Mo₆CuPt (Pm3̄) was studied in DFT (PBEsol), where its bulk modulus B0 equals 276 GPa.
A neutral Al antisite on the P site (site 2 of 4) in Ga₂AlNP₂ (Cm) (36 atoms per supercell, pure elements as reference) was studied in DFT (PBEsol), where its formation energy equals 1.8 eV.
Hf₂MoPtSi₂ (Pmc2₁) was studied in r2SCAN meta-GGA, where its near-Fermi-level density of states (DOS, window half-width ≈ 0.4 eV) equals 0.623 states/eV per atom.
the MoNi₂ (001) surface (Cmcm) (d_slab = 6.2 Å) was studied in r2SCAN meta-GGA, where its near-Fermi-level density of states (DOS, window half-width ≈ 0.2 eV) equals 0.792 states/eV per atom.
the AuAg (112̄0) surface (P6̄m2) (d_slab = 7.1 Å) was studied in DFT (PBEsol), where its E_surf equals 1.2 J m-2.
Within r2SCAN+D3(BJ), a neutral Se monovacancy (site 4 of 4) in ordered PtSe₁.₆Te₀.₄ (P3̄m1) (supercell of 45 atoms) is found to have an average outward movement of the atoms coordinating the defect site of 0.000 Å and a max. displacement of host atoms of 0.145 Å.
Within PET-MAD-S 1.6+D3(BJ) (machine-learned potential), the ordered Cd₀.₈Hg₀.₂S₀.₄Se₀.₆ (112̄0) surface (R3m) (d_slab = 8.5 Å) is found to have an E_surf of 0.5 J m-2.
Within r2SCAN meta-GGA, a Zn-for-Ag substitution in Ag₂PtF₆ (R3̄) (substituted fraction x = 1/8) is found to have an a-axis lattice constant of 5.927 Å, a unit-cell parameter c of 12.49 Å, a mean dopant-site bond length (CN = 6) of 2.070 Å and a per-atom volume change ΔV/V0 of 0.049 %.
Within r2SCAN meta-GGA, Ta₂NbAl₂ (P4/mbm) is found to have an a-axis lattice constant of 6.962 Å, a unit-cell parameter c of 3.487 Å, a D_calc of 9.999 g/cm3, a mean NN distance of 2.593 Å and a shortest interatomic distance of 2.476 Å.
CsLaTe₂ (R3m) was studied in PBEsol+D3(BJ), where its orientationally averaged effective hole mass (harmonic average) equals 0.646 m_0.
Within r2SCAN+SOC, a neutral Ti-on-Ta antisite in TiTa2NbMo4 (R-3m) (32-atom cell) is found to have a near-Fermi-level density of states (DOS, window half-width ≈ 0.4 eV) of 1.020 states/eV per atom.
A Sc-for-Cu substitution in L10 AuCu (substituted fraction x = 1/16) was studied in r2SCAN+SOC, where its near-Fermi-level density of states (DOS, window half-width ≈ 0.4 eV) equals 0.303 states/eV per atom.
BaInBi₄ (F4̄3m) was studied in WC, where its near-Fermi-level density of states (DOS, window half-width ≈ 0.4 eV) equals 0.501 states/eV per atom.
Within BEEF-vdW, a (0001) slab of magnesium bismuthide (ca. 14 Å thick, outermost bismuth exchanged for antimony) is found to have an ionisation energy of 5.4 eV.
Within OFR2, Heusler ThAu₂In (remark: doubtful: it includes the strain energy of another functional's geometry) is found to have an enthalpy of formation of -0.7 eV atom⁻¹.
Within r2SCAN+D3(BJ), a free-standing 2D crystal of InGaSe₃ (Cmc2₁) (N = 2 layers) is found to have an average electron effective mass of 0.19 m_0.
Nb₂GaN (P6₃/mmc) was studied in DFT (PBEsol), where its near-Fermi-level density of states (DOS, window half-width ≈ 0.4 eV) equals 0.489 states/eV per atom.
Within AM05, the TaTi₂SiC₄ (112̄0) surface (P3m1) (d_slab = 8.2 Å) is found to have a WF of 3.2 eV.
Within HSE06 hybrid DFT, the Sr₂Pt₂InSn₃ (010) surface (Cm) (d_slab = 11.1 Å) (remark: doubtful: it includes the strain energy of another functional's geometry) is found to have an E_surf of 0.9 J m-2.
ordered In₀.₂₅Ga₀.₇₅P (Pm3̄m) was studied in PET-MAD-S 1.6 (machine-learned potential), where its cell volume per atom equals 18 A^3/atom.
Ta2NbCoWMo4 (Cm) was studied in DFT (PBEsol), where its net magnetization equals 0.2 μ_B/atom.
IrPt₂Al₄ (C2/m) was studied in DFT (PBEsol), where its cell volume per atom equals 15 A^3/atom.
A B-for-Ge substitution in scheelite-type zirconium germanate (substituted fraction x = 1/8) was studied in DSH, where its computed largest eigenvalue gap in the neighborhood of the Fermi level equals 4.274 eV, its computed HOMO-LUMO gap equals 1.238 eV, its cell spin magnetic moment equals 1 μB and its largest local spin magnetic moment μ_spin equals 0.235 μB.
Zr₃Hf₂TiPd₆ (Cmmm) was studied in PET-MAD-S 1.6 (machine-learned potential), where its enthalpy of formation equals -0.6 eV atom⁻¹.
Within HSE06 hybrid DFT, Ni substituting for Cu in La3Cu4Al4 (I-42m) (1 in 12) is found to have a near-Fermi-level density of states (DOS, window half-width ≈ 0.4 eV) of 0.470 states/eV per atom.
Ti₄AuInC₂ (P6̄m2) was studied in PET-OMat-S (machine-learned potential), where its lowest q = 0 optical phonon frequency ν_opt (minus sign if imaginary) equals 59.19 cm⁻¹.
A neutral Ag vacancy in Pd2AgZn (P4/mmm) (32-atom cell) was studied in r2SCAN meta-GGA, where its near-Fermi-level density of states (DOS, window half-width ≈ 0.4 eV) equals 0.239 states/eV per atom.
Nb₂Pt₃S₂Se₈ (C2/m) was studied in r2SCAN+D3(BJ), where its mean nearest-neighbour (NN) distance of niobium for a coordination number of 6 equals 2.614 Å.
Within r2SCAN meta-GGA, a free-standing 2D crystal of YFBr₂ (Immm) (N = 2 layers) is found to have a computed smallest direct gap of 4.368 eV.
Within DFT (PBEsol), LuOH (R3̄m) is found to have a cell volume per atom of 11 A^3/atom.
FeNi₂ (I4₁/amd) was studied in EAM (force field), where its lowest q = 0 optical phonon frequency ν_opt (minus sign if imaginary) equals 142.1 cm⁻¹.
the Co₂Pt₃Ni₄ (001) surface (C2/m) (d_slab = 11.1 Å) was studied in r2SCAN+rVV10, where its near-Fermi-level density of states (DOS, window half-width ≈ 0.2 eV) equals 0.933 states/eV per atom, its spin polarisation near the Fermi level equals -69.18 % and its largest local spin magnetic moment μ_spin equals 2.156 μB.